Calculated properties

tetragonal Mn2B (I4/mcm) by r²SCAN => bulk modulus 219 GPa
YCuOBr2 (P4/nmm) by r²SCAN => formation energy -2.07 eV/atom
HgZn3S4 (P63mc) by HSE => computed least direct gap 2.45 eV
Sr2LaIr8Ge6Si2Bi (P4/mmm) by r²SCAN => shear modulus 78 GPa, Young's modulus 195 GPa
Ca3Te2Se (P63/mmc), (10-10) facet by r²SCAN+rVV10 => ionization energy 5.19 eV
ordered Mg2.5Zn0.5NiSbTe2 (R3m) by r²SCAN+rVV10 => bulk modulus 65 GPa
MgIn2AlSb3Te (P1) by r²SCAN+rVV10 => formation energy -0.33 eV/atom
NaBa3Ge4 (Pmmn) by r²SCAN => density 4.79 g/cm³, cohesive energy 3.40 eV/atom, states at Fermi level 0.395 per eV per atom
Sc16CdGe11 (P-4) by r²SCAN => bulk modulus 85 GPa
K2PtC2 (P-3m1) by evGW0 from r²SCAN => least direct gap by evGW0 2.18 eV
Ti3W4C7 (P63/mmc) by r²SCAN => shear modulus 256 GPa, Young's modulus 613 GPa
MgBeS2 (I-42d) by r²SCAN+rVV10 => formation energy -1.39 eV/atom
Nb2Fe2CoSi (Cmcm), (100) surface by r²SCAN => surface energy 2.56 J/m2
HfTaP2 (Pmmn), (001) facet by r²SCAN => work function 5.37 eV
BeCdSn2As4 (I-42m) by HSE => computed least direct gap 0.67 eV, computed band gap with spin-orbit coupling 0.55 eV
ordered Hg0.125Cd0.875Te (F-43m), (110) facet by r²SCAN (remark: on the CdTe side of (110), next to Cd, Hg and Te) => energy of H2's fragments side by side in r2SCAN 1.08 eV
WPd2Ag (P63/mmc), (0001) surface by RPBE => adsorption energy of H by RPBE 0.16 eV
Co3Ru3In2Al4 (P4/mmm) by r²SCAN => density 8.33 g/cm³, energy above competing phases 118 meV/atom, cohesive energy 4.72 eV/atom, states at Fermi level 0.31 per eV per atom
LaAl2Ge2 (P-3m1), (01-11) facet by r²SCAN => surface energy 0.73 J/m2
Sb7Te (R3m) by r²SCAN+rVV10 => volume 30.5 Å³/atom
MgMoO3 (P-1), (211) surface by r²SCAN => surface energy 1.28 J/m2
HfNi12In2Ga13 (I-4m2), (112) facet by RPBE (remark: relaxed again to a volume 8% larger than its try's) => adsorption energy of C by RPBE 2.50 eV
Al3H4F5 (C2/c) by HSE => net magnetic moment 0.00 μB/atom
PdAu3Re4N8 (P63/mmc) by GGA-PBEsol => net magnetic moment 0.00 μB/atom